the reaction WOCl* → WO* + Cl* on Si-terminated tetragonal WSi2(112) by rev-vdW-DF2 (remark: this method missed its lab check) -> ETS − EIS, with the adsorbed reactant as initial state 0.54 eV
Ni interstitial embedded within the layer of free-standing monolayer GaSe by r2SCAN+rVV10 (remark: not checked against measurements) -> uncharged-defect formation energy (μ_Ni from bulk fcc Ni) 0.91 eV
FeO⁺ + Br + 2e⁻ channel in electron ionization of gaseous FeOBr by CCSD(T)//ωB97X-D3(BJ) (remark: not checked against measurements; some of this molecule's thresholds have a large triples correction) -> thermochemical threshold at 0 K 12.07 eV
unsupported 5-cation-layer Hf0.5Zr0.5O2 (101) slab cleaved from the tetragonal P42/nmc phase, alternating Hf/Zr planes, coverage of 4 O_ads (peroxo) per 45 Å² per side, indexed to a 3.6 × 3.6 × 5.2 Å cell by r2SCAN+rVV10 (remark: not checked against measurements; it may have no barrier to the lower form; only metastable) -> deviation of the cation interplanar spacing d_1,2 from its bulk value (planes indexed from the higher-vacuum-level surface) 5.4 %, deviation of the cation interplanar spacing d_2,3 from its bulk value (planes indexed from the higher-vacuum-level surface) 1.6 %, deviation of the cation interplanar spacing d_3,4 from its bulk value (planes indexed from the higher-vacuum-level surface) 1.4 %, deviation of the cation interplanar spacing d_4,5 from its bulk value (planes indexed from the higher-vacuum-level surface) 3.3 %
hexagonal lanthanum oxide (P-3m1, #164), (H_i + O_i) complex, q = -1, O site (6 × La, 2.73 Å) by r2SCAN (remark: such values missed their lab check, which had only other elements) -> initial-state EB(defective) − EB(pristine) for La 3d, averaged over 4 atoms 2.8 Å from the defect center -0.15 eV, initial-state EB(defective) − EB(pristine) for La 3d, averaged over 2 atoms 2.9 Å from the defect center -0.54 eV, initial-state EB(defective) − EB(pristine) for La 3d, averaged over 2 atoms 5.3 Å from the defect center -0.20 eV
Nb_Ti in free-standing monolayer TiS3 by HSE06 (remark: such sites, shapes and spins missed their lab check) -> total spin moment, charge state -1 0.0 μ_B, dNN(Nb–S), q = -1 2.48 Å
gaseous Zr(NMe2), name: (dimethylamido)zirconium by B2GP-PLYP-D3(BJ)//ωB97X-D3(BJ) (remark: a ground state's spin is unsure) -> quartet-state electronic energy with respect to the doublet state 0.33 eV
polar orthorhombic (Pca21) ZrO2 with Co on 3.12% of the cation sites and compensating vacancies on 1.56% of the O sites, fully relaxed, one Zr31CoO63 special quasirandom structure (SQS), single-domain, x_1 along the long axis and x_3 along P, with P referenced to fluorite by r2SCAN+rVV10 (remark: not checked against measurements) -> elastic constant C11 354 GPa, elastic constant C22 371 GPa, elastic constant C33 371 GPa, elastic constant C23 123 GPa, elastic constant C13 107 GPa, elastic constant C12 138 GPa
surface reaction CHC_ads → C2_ads + H_ads on HfN(100), Hf/N termination by optB88-vdW//rev-vdW-DF2 (remark: not checked against measurements; the program warned about an electronic state) -> ΔE of reaction with adsorbates at infinite separation 0.29 eV
Hf-doped β-Ga2O3 (C2/m, 8.33% of Ga sites substituted, 3.2×10²¹ cm⁻³), charge-neutral periodic doping, site bonded to 6 oxygen atoms, cell fixed to the undoped r2SCAN lattice, no spin-orbit interaction by r2SCAN (remark: the same calculation in HSE06 missed its lab check) -> theoretical host band gap change from the same number of free electrons alone (jellium countercharge, no dopant atoms) -0.043 eV, absorption-edge upshift ΔE (undoped host + jellium, same electron concentration n) 1.880 eV, optical mass m_opt with the donors replaced by host atoms and jellium at the same free-electron count 0.591 mₑ, unscreened free-carrier plasma energy of the undoped crystal with as many electrons and a uniform neutralising background 2.72 eV
a-Al2O3 slab with 7.2 surface OH per nm², reaction C2H5O* + H2O → EtOH + OH* at a full inhibitor layer of ethanol (bound by EtOH + OH* → C2H5O* + H2O; 5.4 per nm²), in-plane cell area 1.11 nm² by rev-vdW-DF2//r2SCAN+rVV10 (remark: r2SCAN+rVV10 missed its lab check on layers' densities and losses; one patch of a glass that a learned potential made; the reference surface relaxed to a lower form; the slab has a lower form) -> surface reaction barrier starting from the adsorbed state 0.82 eV, ETS − E(separated reactants) 0.06 eV, reaction energy to the adsorbed products, relative to the separated reactants -0.07 eV, ΔE_rxn (separated reactants → separated products) 0.16 eV, energy of desorption of the volatile product 0.23 eV
dissociative attachment of a free electron to PHCl (gas phase, products PCl⁻ and H) by B2GP-PLYP-D3(BJ)//ωB97X-D3(BJ) (remark: not checked against measurements) -> thermochemical threshold at 0 K 1.88 eV
Cl on O's site in amorphous In-Ga-Zn oxide (In:Ga:Zn = 5:1:3), Fermi level at the conduction band minimum, against ½Cl2 and ½O2 by r2SCAN (remark: a learned potential made the glass; not checked against measurements; some sites trap no further electrons) -> σ of the defect formation energy E^f over all sampled sites for q = +1 0.79 eV
monoclinic ZrO2 (P21/c), Rh on Zr's site, net spin 1 μB at charge -4 and 0 μB at charge -5, in a metastable form at charge -5 by r2SCAN (remark: one charge is never the lowest (negative U); it has rearranged away from the named sites; one vibration describes it poorly; one charge would lose its carrier to a band; the host also self-traps holes; such values missed their lab check) -> emission FWHM at 0 K for hole capture in charge state -5 0.40 eV
amorphous In-Ga-Zn oxide (In:Ga:Zn = 10:1:1), O atom (bonded to 4 In; 3.58 Å from the defect) at an O vacancy (charge 0; the missing O was bonded to 4 In; nearest metals In at 1.7 Å, In at 2.3 Å, In at 2.6 Å, In at 2.7 Å and Ga at 3.4 Å) by r2SCAN (remark: not checked against measurements; a learned potential made the glass; it may ionize in a larger cell; with the core hole its sign may differ) -> initial-state chemical shift of the O 1s binding energy from its mean in the defect-free film -0.25 eV, ΔEB(O 1s, initial state) with respect to the same site in the defect-free cell -0.01 eV
InGaZnO4 (IGZO) (P2/m, #10), (F_O + F_i) complex, Ga and Zn ordered in rows, charge +1, spin 1/2, on the O site with 2 Ga and 2 Zn at a mean 1.99 Å, about C1 symmetry, nucleus: F with 1 Ga at 1.91 Å and 2 Zn at 1.95 to 2.07 Å, part of the defect, 2.33 Å from the atom with the most spin by r2SCAN on HSE06 geometries (remark: in a test radical the isotropic part was over 25% off the all-electron value) -> ¹⁹F isotropic hyperfine interaction A_iso 20.6 MHz, ¹⁹F dipolar hyperfine coupling T (A∥ = A_iso + 2T) 42.7 MHz
[MoOF3(H2O)2] in aqueous solution, spin-1/2 octahedral complex by B3LYP-D4/C-PCM with 12 explicit outer waters -> mean distance from molybdenum to the coordinated fluorine atoms 1.948 Å, ⟨r(Mo–O_oxo)⟩ 1.678 Å, ⟨r(Mo–OH2)⟩ 2.186 Å, no. of H-bonds donated to outer H₂O 4, number of solute–outer water hydrogen bonds with the solute as acceptor 4
free pair of neutral boron and bismuth atoms, lowest electronic state found, head-on collision, vs. center-of-mass energy by scalar-relativistic LDA (remark: not checked against measurements) -> minimum interatomic separation R_min in a collision at 300 eV 0.655 Å, minimum interatomic separation R_min in a collision at 1000 eV 0.4415 Å, minimum interatomic separation R_min in a collision at 3000 eV 0.2879 Å
cleavage of free MoFCl3⁺ into MoCl3 and F with the charge retained on the F fragment by ωB97M-V//ωB97X-D3(BJ) (remark: not checked against measurements) -> reaction energy for dissociation at 0 K 12.89 eV
SiCl2F adsorbed on Si-terminated CoSi2(111) by r2SCAN+rVV10//rev-vdW-DF2 (remark: the same calculation in rev-vdW-DF2 missed its lab check) -> reaction energy of formation from gaseous HF, SiH4, HCl and H2 -4.15 eV
monolayer GeS in the SnS structure, zigzag lattice constant changed by -2%, armchair unchanged, internal coordinates relaxed from a polar input structure by PBEsol with spin-orbit coupling (remark: not checked against measurements) -> theoretical energy gap 0.97 eV
SiCl2I2 adsorbed on Co/Si-terminated CoSi(100) by rev-vdW-DF2 (remark: an adsorbed state has a lower form, perhaps behind a barrier) -> shortest adsorbate-to-substrate I–Co bond distance 2.57 Å, largest Cl-Si bond length inside the adsorbate 2.06 Å, silicon–iodine bond length in the adsorbate 2.52 Å
SiMe3Cl adsorbed on dried amorphous SiO2, with strained, exposed Si and 1.4 free OH per nm², coverage 0.69 per nm², intact by rev-vdW-DF2//r2SCAN+rVV10 (remark: the same calculation in r2SCAN+rVV10 missed its lab check; one small patch, and a learned potential made the glass; the surface is metastable, as it has a lower form) -> E_ads (negative for stable adsorption) -0.63 eV
gas-phase reaction BiMe2(SiMe3) → BiMe2 + SiMe3 by ωB97M-V//PBE0-D3(BJ) (remark: not checked against measurements) -> DH_298 (bond dissociation enthalpy) 228.7 kJ/mol, free energy change ΔG for the reaction at 298 K, 1 bar 178 kJ/mol, free energy change ΔG for the reaction at 500 K, 1 bar 143 kJ/mol, free energy change ΔG for the reaction at 700 K, 1 bar 108 kJ/mol